Formula; Space group; Case; Theory; Remark; Result
HfO₂ (hafnium oxide); Pca2₁; yttrium substitutional on hafnium, charge 0, spin 1/2, about C1 symmetry, nucleus: Hf with 7 O at 2.05 to 2.20 Å, 3.18 Å from the atom with the most spin; PBEsol on HSE06 geometries; "a lower, rearranged state exists; the defect's images may have set the spin's place; the electron may be partly the host's own; the isotropic part lacks core polarization"; "¹⁷⁷Hf isotropic hyperfine parameter a_iso -6.55 MHz; dipolar ¹⁷⁷Hf hyperfine coupling constant T (A∥ = a_iso + 2T) -0.18 MHz"
a free-standing (111) film of 5 cation layers cut from non-polar orthorhombic (Pbcn) ZrO2; -; indexed on a 5.0 × 5.6 × 5.2 Å cell, with 2 × (O replaced by 2 F) on each face per 48 Å² cell; PBEsol on r2SCAN+rVV10 geometries; "not checked against measurements; the Pbcn crystal isn't quite a minimum; the bare film is only metastable"; formation energy of the F-substituted slab from the clean slab and HF with loss of H₂O, per O replaced by 2 F (negative if favourable) -2.259 eV
ordered In₀.₁₂₅Al₀.₈₇₅N; Cm; phosphorus substitutional on nitrogen, ordered alloy structure, 2a position with 4 bonds to Al averaging 1.94 Å in the host, μ − μ(element) = -1.29 eV for P and -0.2 eV for N; r2SCAN with HSE06 band edges; "an unsure finite-size correction; not checked against measurements"; E_f(q = +5, E_F = E_VBM) 2.99 eV
amorphous phase of In-Ga-Zn-O with 2:1:3 cation stoichiometry; -; "O atom (neighbours Zn at 1.94 Å (which has 4 O), Zn at 2.00 Å (4 O), In at 2.14 Å (5 O), Zn at 2.18 Å (4 O); 2.32 Å from the defect) at an O vacancy holding two H (charge 0; as two H on metals; the missing O was bonded to 3 In and 1 Zn; nearest metals In at 2.0 Å, Zn at 2.3 Å, In at 2.5 Å, In at 2.5 Å and Zn at 2.6 Å)"; r2SCAN ΔSCF; "not checked against measurements; a learned potential made the glass"; O 1s core-level shift (CLS) from the mean O binding energy in the pristine film -0.39 eV
initially bare tetragonal SrTiO3(001), TiO2-ended, after replacing 7.4 O per nm² by S; -; in-plane supercell area: 1.21 nm2; RPBE//r2SCAN+rVV10; a rebuilt layer, which a real surface needn't reach; change in the vacuum level from the unmodified surface, with potentials aligned deep in the slab 1.23 eV
amorphous Ga-Zn mixed oxide with a molar Ga-to-Zn ratio of 1:2; -; O atom (bonded to 3 Zn at 1.86 to 1.91 Å), undefected host, quenched structure no. 6; HSE06 on r2SCAN geometries; "such values missed their lab check; a learned potential made the glass"; nuclear quadrupole coupling constant C_Q of ¹⁷O 4.26 MHz
ordered Hf₀.₅Zr₀.₅O₂; Pc; tantalum–yttrium complex (Ta_Hf–Y_Hf), ordered alloy, lowest-energy configuration for each charge state; DFT-HSE06; not checked against measurements; "relaxation volume ΔV_rel of the 0 charge state 3.4 Å3; rate of change of formation energy with (001) in-plane biaxial tensile strain at charge 0 -61 meV/%; dE_f/dε (uniaxial stress ∥ [100], tensile ε > 0, q = 0) -20 meV/%"
amorphous Ga-Zn mixed oxide with a molar Ga-to-Zn ratio of 5:1; -; O atom (bonded to 3 Ga at 1.80 to 2.12 Å), undefected host, quenched structure no. 7; HSE06 on r2SCAN geometries; "such values missed their lab check; a learned potential made the glass"; nuclear quadrupole coupling constant C_Q of ¹⁷O 4.99 MHz
CH₂CHC* dissociation to CHCHC* + H* at the (100) surface of iridium; -; -; rev-vdW-DF2; not checked against measurements; ΔE of reaction with adsorbates at infinite separation -0.19 eV
rutile TiO₂; -; copper substitutional on titanium, total spin moment of 1 μB in the -2 charge state and 0 μB in the -3 charge state; DD-r2SCAN; "a lower electronic state was found; depends on the cell's size; the host also self-traps holes; from an extrapolated curve; such barriers missed their lab check, and real ones can be far lower"; classical hole-capture energy barrier from the crossing of the configuration-coordinate curves, initial charge -3 1.68 eV
amorphous In-Zn mixed oxide with a molar In-to-Zn ratio of 1:5; -; "In atom (bonded to 4 O; 3.79 Å from the defect) at interstitial H (charge -1; as a hydroxyl; nearest metals Zn at 2.5 Å, Zn at 2.5 Å, Zn at 2.6 Å, Zn at 2.7 Å and In at 2.9 Å)"; LAK on r2SCAN geometries; "such values missed their lab check, which had only other elements; a learned potential made the glass; it may ionize in a larger cell; metals trap two of the electrons, and in HSE06 such forms are almost never as stable as charge +1; includes a lasting rearrangement of the glass"; QCC C_Q for In-115 -203 MHz
amorphous Al₃O₃N with one added Ag atom; -; q = +2, midgap Fermi level, mean over the most stable site in each supercell; PBEsol on r2SCAN geometries; "not checked against measurements; a learned potential made the glass; charge or spin leaves the guest in some cells"; "E_sol (ref. bulk Ag) 3.10 eV; E_sol (ref. free Ag atom) 0.01 eV"
reaction Zr(CH3O)(MeCp)(CH3)* → Zr(CH3O)(CH3)* + (MeCp)* on Si-terminated ZrSi2(021) (axes c < a < b); -; -; harmonic transition-state theory on RPBE//rev-vdW-DF2; -; "log10 k_fwd (s⁻¹) at 200 °C -1.9; log10 k_fwd (s⁻¹) at 300 °C 1.2; log10 k_fwd (s⁻¹) at 400 °C 3.4; log10 of the reverse rate constant in s⁻¹ at 300 °C, per site at unit coverages 4.2"
H₃PO₄-mediated Ga–O bond scission in [Ga(OH)₃–OSi(OH)₃]⁻ (Ga silicate cluster model) in water; -; explicit solvation by 3 further H2O, 1 mol dm⁻³ etchant, mechanism in which the metal first coordinates the new ligand; LC-ωPBE-D3(BJ)/SMD//B3LYP-D4; "this method missed its lab check; includes the metal's uptake of water; the metal may hold too few waters; forms with a further bridge, which can be much lower, were left out"; "relative free energy ΔG of IM1 at 25 °C (bond still intact, new ligand other than water at the metal centre, separated reactants taken as zero) -46.3 kJ mol⁻¹; ΔG of the product complex vs. separated reactants (25 °C) -26.8 kJ mol⁻¹"
NiCl₂ (101̄4) with one NiCl₂ unit added; -; added Ni atom (originally bonded to 4 Cl) carrying 1 DME (DME = 1,2-dimethoxyethane), in-plane supercell area: 1.44 nm2; r2SCAN+rVV10; -; "Bader charge q of the nickel atom 1.15 e; summed ligand Bader charge 0.12 e; Δz of the Ni atom (positive outward) 0.44 angstrom; shortest nickel–surface bond length 2.26 angstrom; remaining surface coordination of the Ni atom, ligands excluded 2"
bare Ru(0001); -; band of the up-and-down vibration of H bonded to three Ru (one mode per cell) at the reacting site after the step RuCp2 → C10H9Ru* + H* (RuCp2 dissociates at a C-H bond of a ring), 1.0 nm² cell; r2SCAN+rVV10; "such values missed their lab check in r2SCAN+rVV10; the product may have lower forms"; "harmonic vibrational frequency 1167 cm^-1; ω_harm (D in place of H) 827 cm^-1"
V₂N (vanadium nitride); P3̄1m; interstitial fluorine (Fᵢ) diffusion; r2SCAN+rVV10 on rescaled r2SCAN geometries; "not checked against measurements; reaching this path from the most stable site may cost more"; "diffusion barrier in the (001) plane without zero-point correction 0.74 eV; E_m in the (001) plane (incl. r2SCAN ZPE) 0.74 eV"
[WO₂(C₆H₅O)(OH)₂]- (solvent: water); -; "trigonal bipyramidal, singlet, ligand bound by 1 phenolic O; ligand, in any protonation state: phenolate"; B3LYP-D4/C-PCM with no outer waters; -; "W–O(phenolic) bond length 1.979 angstrom; bond distance between tungsten and the oxo oxygen 1.752 angstrom; shortest tungsten–hydroxide bond length 1.959 angstrom; W–OH bond length (max) 2.000 angstrom"
product complex of the gas-phase ligand exchange TiH(N(CH3)2)2Cl + SiH4 → TiH2(N(CH3)2)2 + SiH3Cl; -; calculated as a singlet; PW6B95-D3(BJ)//ωB97X-D3(BJ); not checked against measurements; ΔH(298 K) relative to separated reactants 78.0 kJ mol⁻¹
amorphous phase of In-Ga-Zn-O with 1:1:4 cation stoichiometry; -; "Zn atom (bonded to 5 O; 3.44 Å from the defect) at an O vacancy with one H 3.8 Å away (charge -1; as H on metal; the missing O was bonded to 1 In, 1 Ga and 2 Zn; the metals nearest to the vacant site are Zn at 1.6 Å, In at 1.6 Å, Zn at 2.1 Å, Zn at 2.4 Å and Ga at 2.9 Å)"; DFT-r2SCAN; "not checked against measurements; a learned potential made the glass; it may ionize in a larger cell; metals trap two of the electrons, and in HSE06 such forms are almost never as stable as charge +1; without the cell's charged background, about 0.2 eV higher per unit of positive charge; with the core hole its sign may differ"; "initial-state contribution to the Zn 1s binding energy shift from the average over Zn atoms in the defect-free film -0.01 eV; initial-state chemical shift of the Zn 1s XPS binding energy from the same atom's defect-free value 0.08 eV"
Ta₂N (tantalum nitride); P3̄m1; freestanding 1.47-nm-thick (0001)-oriented thin film, 9-atomic-layer slab, both surfaces Ta-terminated, unrelaxed spacing of 1.26 Å to the subsurface N layer, T = 300 K, transport along [11̄00]; PBEsol + non-self-consistent spin-orbit coupling on rescaled r2SCAN geometries; not checked against measurements; "ballistic conductance normalised to width 9.56 G₀/nm; ballistic conductance per unit cross-sectional area 0.506 ×10¹⁵ S/m²; (G_bal/A)/(G_bal/A)_bulk 0.768; conductivity relative to bulk at the same constant relaxation time 0.541"
hafnon (HfSiO₄); -; titanium–hydrogen complex (Ti_Hf–Hᵢ), charge 0, spin 1/2, about C1 symmetry, nucleus: Si with 4 O at 1.60 to 1.69 Å, 3.86 Å from the atom with the most spin; DD-PBE0 on HSE06 geometries; the isotropic part lacks core polarization; "A_iso(²⁹Si) -1.42 MHz; b(²⁹Si) (A∥ = a + 2b) -0.34 MHz"
O vacancy with 2 N in place of 2 O beside it near the interface of orthorhombic Hf0.5Zr0.5O2(100) on amorphous SiO2; -; d = 0.7 Å from interface 1, in the o-Hf₀.₅Zr₀.₅O₂ region; TASK; "one site in one model; a metastable level in HSE06; involves a charge at which two N have bonded as N2 or its anion; includes a wider rearrangement of the stack; its depth differs with its charge; the same calculation in HSE06 missed its lab check"; ε(+6/+5) above the valence band of orthorhombic-phase Hf₀.₅Zr₀.₅O₂ 1.81 eV
bare WC(0001), ending in W; -; ordered monolayer of the carboxylic acid C19H38O2 (R-COOH → RCOO* + ½ H2, R = octadecyl), 4.55 molecules per nm², 1 per cell; BEEF-vdW on rev-vdW-DF2 geometries; not checked against measurements; work function of the surface without the monolayer 5.09 eV
adsorbate-free Al(111) surface; -; ordered monolayer of the phosphonic acid C12H11O3P (R-PO(OH)2 → RPO3H* + ½ H2, R = biphenyl-4-yl); optB88-vdW on rev-vdW-DF2 geometries; "not checked against measurements; a thicker slab binds a little more weakly; a small difference, which magnifies errors; at one density or more, a proton has passed between the heads, so the equation gives their average form"; "grafting energy per additional molecule between grafting densities of 3.63 and 4.15 nm⁻² (negative = favourable) -3.0 eV; grafting energy per additional molecule between grafting densities of 4.15 and 4.84 nm⁻² (negative = favourable) -2.9 eV"
perovskite SrZrO3 with 1 Bi for Sr and 1 Li for Sr in 8 formula units; -; lowest arrangement found, stress-free, space group Pm, pseudocubic axes a ≤ b ≤ c; PBEsol on r2SCAN+rVV10 geometries; not checked against measurements; "average a-axis dynamical effective charge of bismuth 4.26 e; average Born effective charge of Bi along the b axis 4.08 e; mean Z*_cc(Bi) 4.67 e; average a-axis dynamical effective charge of zirconium 5.99 e; average Born effective charge of Zr along the b axis 5.79 e; mean Z*_cc(Zr) 5.84 e"
silicon-doped Zn₂SnO₄ (P₄₁₂₂) with Si substituting on 6.25% of Sn sites (7.7×10²⁰ cm⁻³); -; regularly spaced neutral dopants, constrained to the pristine r2SCAN cell, no SO coupling; TASK on r2SCAN geometries; not checked against measurements; number of mobile carriers per dopant in the bands of the host 0.00
amorphous phase of In-Ga-Zn-O with 2:1:2 cation stoichiometry; -; "In atom (bonded to 6 O; to 5 O without the defect; 2.64 Å from the defect) at interstitial H (charge +1; as a hydroxyl; nearest metals Zn at 2.4 Å, Zn at 2.5 Å, Zn at 2.5 Å, In at 2.6 Å and In at 3.0 Å)"; HSE06 on r2SCAN geometries; "such values missed their lab check, which had only other elements; a learned potential made the glass; includes a lasting rearrangement of the glass"; QCC C_Q for In-115 -210 MHz
reaction 2 Ti(C6H6)2(g) + 1/2 Si2Cl6(g) → TiSi(s) + TiCl3(g) + 2 C6H6(g) + 6 C2H2(g); -; -; ωB97M-V with measured sublimation enthalpies and rev-vdW-DF2's formation energy of the solid; this method missed its lab check; reaction enthalpy at 298 K 9.77 eV
TaN(100) (cubic, clean, distorted); -; N atom (bonded to Ta of the surface) of adsorbed atomic N, adsorbed at an areal density of 0.65/nm²; RPBE ΔSCF on r2SCAN+rVV10 geometries; "its lab check passed, but had no case like this; the thin slab distorts; the surface is metastable, as it has a lower form; the slab is probably too thin, so it may be 0.4 eV off; a bond of the surface opens"; "N 1s core-level binding energy relative to E_F (calibrated against one experimental peak) 394.87 eV; XPS chemical shift of N 1s from the substrate component -3.58 eV"
aqueous-phase TS2 for H₃O⁺ acid hydrolysis of the Si-O bond in the SiO₂ model cluster Si(OSiH₃)₂F-OSiH₃; -; "3 further explicit waters, etchant at 1 mol/L, associative path; at this point: 2 H transfers"; B3LYP-D4/C-PCM; -; "internuclear distance of the scissile Si–O bond to the leaving group 1.637 angstrom; magnitude of the imaginary frequency ν‡ 425 cm^-1"
a shorted capacitor of polar (Pca21) Hf0.5Zr0.5O2 (001) between Ru(0001) electrodes; -; 8 cation planes thick, ordered alloy, hcp Ru strained to fit the film, abrupt single-domain model, polarization counted from cubic fluorite, polarized from bottom to top, with one O vacancy in the outermost layer at the top interface, one per 79 Å², neutral cell; r2SCAN+rVV10; "not checked against measurements; the electrode is strained by up to 5.9%"; "E_f(vacancy) (vs. O₂ at 0 K, uncorrected) 4.18 eV; defect-induced change in total Bader electron population of the bottom electrode's host atoms 0.03; Bader electron transfer from the defect to the top electrode atoms 0.79"